Calculated properties

crystal	space group	case	functional	remark	result
Rb2CeTe3O12	R-3m	-	DFT-r2SCAN	-	heat of formation -1.7 eV/atom
Ra2NdTaO6	Fm-3m	F on O's site	a hydrogen-like model (on r²SCAN's band mass)	a hydrogen-like estimate; 4f levels left out	HSE06 dopant donor ionization energy E_C − E_D 0.00 eV; HSE06-calculated depth ΔE of the deepest defect level from the closer of E_c and E_v 0.00 eV
ordered Ga0.2Al0.8Sb	R3m	-	derived from HSE06, and from the study of doping limits (r²SCAN, against HSE06's band edges)	-	energy span from the hole-doping limit to the electron-doping limit 2.14 eV
CoIn11W12O48	Cmmm	-	r²SCAN+U	-	mass density 8.24 g cm⁻³; formation energy ΔE_cp relative to the most competing phases 19 meV per atom; DOS(E_F) 0.09 per eV per atom
ErTa3O9	P2_1/m	-	the study of doping limits (r²SCAN, against HSE06's band edges)	-	VBM-referenced Fermi energy at the hole-doping limit 1.33 eV; n-type dopability limit below the conduction-band minimum (CBM) -0.22 eV
Th3Ge2	P4/mbm	-	DFT-r2SCAN	-	heat of formation -0.8 eV/atom
SrAu11Ga	C2/m	(110) surface, slab: large	BEEF-vdW, on RPBE's structures	-	BEEF-vdW adsorption energy of COOH -1.03 eV; BEEF-vdW adsorption energy of HCOO -1.53 eV; ΔE(*COOH) − ΔE(*HCOO) from DFT with BEEF-vdW 0.504 eV
BiCuOTe	P4/nmm	-	DFT-r2SCAN	-	mass density 8.83 g cm⁻³; formation energy ΔE_cp relative to the most competing phases 23 meV per atom; cohesive energy (E_coh) 3.41 eV/atom; DOS(E_F) 0.02 per eV per atom
YPt2Si2	P4/nmm	-	r²SCAN+rVV10	-	heat of formation -1.2 eV/atom
YPdGe	Imm2	(0 3 1) surface	RPBE	on the Y3PdGe2 side of (031), next to Pd and Y	RPBE dissociative adsorption energy of O2 (adjacent fragments) -4.96 eV
YBiTe3	R3m	-	DFT-HSE06	-	theoretical direct band gap 1.30 eV
Mn5Co6Al	Cmmm	(0 1 0) surface	RPBE	-	RPBE E_ads(N2, molecular) -0.31 eV
ZrMoN	P4/nmm	-	DFT-r2SCAN	-	modulus of elasticity in shear 145 GPa; Young's modulus E 366 GPa
Cu2HgSnSeS3	Cm	-	DFT-r2SCAN	-	atomic volume 22 Å3/atom
NbVO4	P21/c	-	r²SCAN+U	-	mass density 5.31 g cm⁻³; formation energy ΔE_cp relative to the most competing phases 19 meV per atom
RbCuTe2	P4/nmm	(2 0 1) surface	r²SCAN+rVV10	-	work function Φ 4.2 eV
ordered Mg0.5Hg0.5SiP2	I-4	Na_i	the study of a defect (r²SCAN, against HSE06's band edges)	-	defect formation energy at mid-gap under the most favorable growth conditions 1.92 eV; interstitial E_f at E_F = E_g/2 (elemental chemical potential) 0.65 eV
RbInTe	P6_3mc	-	DFT-HSE06	-	theoretical energy band gap 1.4 eV
LiVP2Se6	C2	-	r²SCAN+rVV10	-	atomic volume 23 Å3/atom
phenacite-type Li2MoO4	-	(11-20) surface	DFT-r2SCAN	-	γ_surf 0.5 J m-2
CaCd7O8	P-6m2	(10-10) surface	DFT-r2SCAN	-	γ_surf 0.8 J m-2
alpha-ZrW2O8	-	-	r²SCAN+rVV10	-	energy of the next band above the CBM at the same k-point, relative to the CBM 0.02 eV; closest approach in energy of the top valence band to the next lower band around the VBM 0.00 eV; m_h* along the lightest direction 7.14 m₀; hole effective mass in the heaviest direction 7.14 m₀; splitting between the spin-up and spin-down valence band maxima 0.00 eV; splitting between the top two valence bands at the VBM 0.00 eV
Ba2CaO3	P-3m1	B_i	DFT-r2SCAN	may include the filling of a band	binding energy for single-B insertion -1.61 eV
FeB	Cmcm	(1 1 1) surface	DFT-r2SCAN	-	r2SCAN-calculated energy of nondissociative adsorption of H2O -0.46 eV